Calculated properties

Compound & Symmetry & System & Method & Result \\
\hline
PdAu12Ag3 & P4/mmm, No. 123 & neutral Ag antisite on the Au site (site 4 of 5), 32-atom cell & SCAN & density of states within about 0.4 eV of the Fermi level 0.302 states/eV per atom \\
Y4Ag2ZnAl (10-10) surface & R-3m, No. 166 & 4.4 Å film & r²SCAN & density of states within about 0.2 eV of the Fermi level 1.003 states/eV per atom \\
CaHSBr (11-20) surface & P63mc, No. 186 & 6.5 Å film & LDA & electron affinity 2.5 eV \\
Pt9In2Bi & P4/mmm & neutral Bi-on-In antisite, 24-atom cell & r²SCAN+SOC & density of states within about 0.4 eV of the Fermi level 0.428 states/eV per atom \\